DFT results

According to HSE06@PBE, Cd2ZnS2Se (P3m1) (at 6 GPa) has a calculated E_g (direct) of 1.691 eV.
According to DFT (PBEsol), NaAg2TlSe2 (P-3m1) has an E_form of -0.4 eV/atom.
According to DFT (r2SCAN), Cr4Al3 (I4/mmm) (remark: doubtful) has a net spin moment of 0.2 μB per atom.
According to DFT (PBEsol), NbNi5 (C2/m) (remark: without LO-TO splitting) has a highest Γ-point phonon frequency of 269 1/cm.
According to DFT (r2SCAN), NaInO2 (I-42d) has a CBM effective mass of 0.33 m0.
According to PET-MAD-S 1.6 (machine-learned potential), Rb2PtF5 (P4/mmm) has an E_form of -2.3 eV/atom.
At the rev-vdW-DF2 level, ZrVS2Se2 (P-3m1) (ε_biax = +1% in the (0001) plane) (remark: doubtful: the average over energy may be far from the value at the Fermi level itself, and can even change the other way) shows a DOS within ~0.2 eV of E_F of 0.355 states/eV per atom.
According to MACE-MPA-0+D3(BJ) (machine-learned potential), YBO2Se (Cmc21) (+2.4% [010] uniaxial strain, lateral dimensions fixed) has a strain energy of 1.533 meV atom⁻¹ and a uniaxial stress (+ tensile, − compressive) of 1.036 GPa.
According to DFT (r2SCAN), PdTe (Fm-3m) (+1% biaxial strain in the (001) plane) has a crystallographic density D_x of 8.857 g/cm^3, an average nearest-neighbor distance of 2.772 Å, a min. Pd–1NN distance of 2.772 Å, a d_max from Pd to its first coordination shell of 2.813 Å and a strain along the (001) plane normal of -0.474 %. When unstrained PdTe (kotulskite, nickeline type, P63/mmc) is measured, the density is 9.18 g/cm³.
According to DFT (PBEsol), cubic Laves phase PuAl2 (remark: not the ground state) has a net spin moment of 1.8 μB per atom.
At the DFT (r2SCAN) level, ScGaF6 (R-3) shows a bulk modulus K of 23 GPa.
According to rev-vdW-DF2, ScSiSe3 (R-3) has an E_form of -1.1 eV/atom.
According to PET-OMat-S (machine-learned potential), SrMg2Cu (Cmcm) has an E_form of -0.1 eV/atom.
According to r²SCAN+SOC, TaWCu2Rh2 (Imm2) has a DOS within ~0.2 eV of E_F of 0.902 states/eV per atom.
At the MACE-MPA-0 (machine-learned potential) level, In2PbFeCl6 (R-3) (ε_[11-20] = -1.6%, uniaxial) shows an atomic volume of 29 Å3/atom.
At the PET-OMAD-S (machine-learned potential) level, LaTa2Si2 (I4/mmm) shows an atomic volume of 19 Å3/atom.
At the PET-MAD-S 1.6+D3(BJ) (machine-learned potential) level, Cd2Zn2S3Se (R3m) shows a bulk modulus K of 64 GPa.
At the DFT (PBEsol) level, ordered In0.5Ga0.5Te (I222) shows an E_form of -0.2 eV/atom.
According to TASK, MgCdZnHgTe4 (Pmm2) (ε_[010] = +1%, uniaxial) has a calculated E_g (direct) of 1.717 eV.
At the MACE-MPA-0 (machine-learned potential) level, Co2Al3 (P-3m1) (ε_biax = +2% in the (11-20) plane) shows a strain energy of 8.728 meV atom⁻¹ and a direction-averaged in-plane stress σ_ip (positive for tension) of 4.891 GPa.
According to DFT (r2SCAN), FeRuPt4Ni4 (P4mm) (ε_biax = -0.75% in the (110) plane) has a net spin moment of 0.8 μB per atom.
According to rSCAN, Co3Al2 (P4/mmm) (+1% biaxial strain in the (001) plane) has a calculated electronic band gap of 0.0 eV.
At the r²SCAN+D3(BJ) level, KOsOCl4 (C2/m) (ε_[010] = +1.6%, uniaxial) shows a DOS within ~0.2 eV of E_F of 0.522 states/eV per atom, a spin polarization ratio near the Fermi energy of -66.04 % and a uniaxial stress (+ tensile, − compressive) of 3.417 GPa.
At the hybrid DFT (HSE06) level, Bi3SbO2S4 (Cm) shows a calculated electronic band gap of 2.0 eV.